Calculated properties

compound	symmetry	functional	result
BiCu2O2(AsO4)	Pnma	HSE06	clamped-ion dielectric permittivity ε(∞) 4.38; refractive index (RI) 2.09; birefringence 0.116; sub-bandgap reflectance 0.125; electronic contribution to the polarizability 15.7 Å³ per formula unit
AgMgScF6 (silver magnesium scandium fluoride)	P-31c	r²SCAN	largest ωLO among the polar modes 582 cm⁻¹